First-principles data

Compound, Symmetry, Method, Result
Cs3NaU3Se8, R-3m, r2SCAN+rVV10, avg. Bader vol. (Cs) 38.9 Å^3; avg. Bader vol. (Na) 9.6 Å^3; avg. Bader vol. (U) 21.1 Å^3; avg. Bader vol. (Se) 38.7 Å^3
ZrPdGa2, "P4/mmm, #123", r2SCAN, 4d-projected electron count per Zr site in the occupied bands 3.2; mean energy of the filled zirconium 4d states measured from the Fermi level -2.36 eV; 4d-projected electron count per Pd site in the occupied bands 9.2; mean energy of the filled palladium 4d states measured from the Fermi level -3.35 eV; 4s-projected electron count per Ga site in the occupied bands 1.1; mean energy of the filled gallium 4s states measured from the Fermi level -6.47 eV
YInSeS, "P-6m2, #187", r2SCAN+rVV10 shifted to the HSE06 gap, refractive index perpendicular to the c axis at 589 nm 3.13; refractive index along the c axis at 589 nm 3.30
Cs3Tl3PbCl8, "R-3m, #166", r2SCAN+rVV10, mean energy of the filled lead 6s states measured from the valence band edge -5.69 eV; 6p-projected electron count per Pb site in the occupied bands 1.3; 3p-projected electron count per Cl site in the occupied bands 5.6; mean energy of the filled chlorine 3p states measured from the valence band edge -1.43 eV
La3Ag2Si4, C2/m, r2SCAN, atomic volume 23.0 A^3/atom
ThIr2Ge2, "P4/nmm, #129", r2SCAN, plasma frequency 3.48 eV; root-mean-square Fermi velocity 3.83 ×10⁵ m/s; ρλ 17.1 ×10⁻¹⁶ Ω m²; lowest plasma frequency ωp 1.78 eV; maximum plasma energy ħω_p 4.07 eV; best-axis ρλ 13.0 ×10⁻¹⁶ Ω m²
SrAt3, "P21/m, #11", r2SCAN+rVV10, principal component of the electric field gradient at the strontium site 1.12 ×10²¹ V/m²; (Vxx − Vyy)/Vzz at the Sr site 0.94; magnitude of the Sr quadrupole coupling constant 8.27 MHz; highest zero-field quadrupole resonance frequency of the Sr nuclei 1.27 MHz
Au2Zn2Sn, I4/mmm, r2SCAN, calculated band gap in the presence of spin-orbit coupling 0.00 eV